Simulation summary

We ran DFT (LDA) on Zr_Hf (site 1 of 3) in trigonal Nb2TaHf3N6 (P3m1, trigonal) (1 in 12) (remark: doubtful) and found that its substitution energy is 0.02 eV.

When La_Th in tetragonal Tc2ThSi2 (I4/mmm, tetragonal) (under +1.6% of biaxial strain in the (001) plane (on the ordered crystal's own axes), 1 in 5) is calculated with DFT-PBEsol, the substitution energy is 0.47 eV.

We ran PBE+rVV10L on Si substituting for Al (site 3 of 4) in Al4TeSeS2 (P3m1) (1 in 16) (remark: doubtful: it includes the strain energy of another functional's geometry) and found that its substitution energy is 1.94 eV.

We ran SevenNet-l3i5 (machine-learned potential) on As_Ge (site 1 of 7) in monoclinic Ge7Si3 (Cm, monoclinic) (1 in 21) and found that its substitution energy is 0.32 eV.

We ran DFT-r2SCAN on Nb_Hf in tetragonal Hf2AgSb3 (P-4m2, tetragonal) (1 in 8) (remark: doubtful: it includes the strain energy of another functional's geometry) and found that its substitution energy is 0.81 eV.

When Pb_Sc in rhombohedral Al5ScN6 (R3, rhombohedral) (1 in 4) is calculated with DFT (LDA), the substitution energy is 6.55 eV.

We ran PET-OMat-S (machine-learned potential) on Cu substituting for Mg in MgZnO2 (R-3m) (under -1.6% of biaxial strain in the (0001) plane ({111} on the underlying cubic axes), 1 in 7) and found that its substitution energy is 4.83 eV.

When Mg_Sn in cubic SnSi3Ge4 (P-43m, cubic) (1 in 4) is calculated with PET-OMat-S (machine-learned potential), the substitution energy is 0.98 eV.

When Zn_Ga in tetragonal GaInTe2 (I4/mcm, tetragonal) (1 in 8) is calculated with PET-OMat-S (machine-learned potential), the substitution energy is 0.21 eV.

When W_Nb in tetragonal Nb2Ti2CN3 (I4/mmm, tetragonal) (1 in 8) is calculated with DFT-PBEsol, the substitution energy is 1.89 eV.

When Al_Ti in 1T-titanium(IV) sulfide (1 in 9) is calculated with r2SCAN+D3(BJ), the substitution energy is 2.24 eV.

When Ge_B (site 2 of 2) in trigonal Al2BAs3 (P3m1, trigonal) (1 in 6) is calculated with PBE+D3 (remark: doubtful: it includes the strain energy of another functional's geometry), the substitution energy is -1.28 eV.

We ran SevenNet-0 (machine-learned potential) on Zn substituting for Mg in Mg2GaAl3O8 (C2/m) (1 in 4) and found that its substitution energy is 2.93 eV.

We ran DFT-PBEsol on Ti_Nb in orthorhombic NbTaNaKO6 (Pmmm, orthorhombic) (1 in 4) and found that its substitution energy is 1.39 eV.

When B substituting for Ag in hcp Ag (P63/mmc) (1 in 36) is calculated with DFT-PBEsol (remark: doubtful), the substitution energy is 2.83 eV.

We ran PET-OMAD-S (machine-learned potential) on In_Hg in cinnabar mercuric telluride (1 in 12) and found that its substitution energy is -0.28 eV.

We ran DFT-PBE on As substituting for Si (next to 2 Ni, 1 Pd and 4 Pt) in Pt3Pd2Ni3Si4 (Pm) (1 in 8) and found that its substitution energy is 1.30 eV.

We ran vdW-DF-cx on Mo substituting for Hf in HfZrCN (R3m) (1 in 7) (remark: doubtful: it includes the strain energy of another functional's geometry) and found that its substitution energy is 2.53 eV.

When P substituting for Se (next to 3 Pt) in HfPtSe4 (P-3m1) (1 in 16) is calculated with PET-OMAD-S (machine-learned potential) (remark: doubtful: it includes the strain energy of another functional's geometry), the substitution energy is 0.63 eV.

We ran DFT-PBEsol on Si_Al in trigonal AlSc2N3 (P-3m1, trigonal) (1 in 4) and found that its substitution energy is 1.31 eV.

When Cd_Na (site 1 of 2) in tetragonal sodium octafluoroprotactinate(V) (Na3PaF8) (I4/mmm, tetragonal) (1 in 6) is calculated with DFT-PBEsol (remark: doubtful), the substitution energy is 3.32 eV.

When As_P (next to 4 In) in tetragonal Ga2In2AlP5 (I-4m2, tetragonal) (1 in 25) is calculated with DFT (LDA) (remark: doubtful: it includes the strain energy of another functional's geometry), the substitution energy is 0.16 eV.

We ran r2SCAN+D3(BJ) on Sb substituting for Si in Sn7Si (P-43m) (1 in 4) and found that its substitution energy is -0.10 eV.

When Cl_O (site 5 of 5) in monoclinic GeSiO4 (C2, monoclinic) (1 in 24) is calculated with DFT-PBE (remark: doubtful), the substitution energy is 5.10 eV.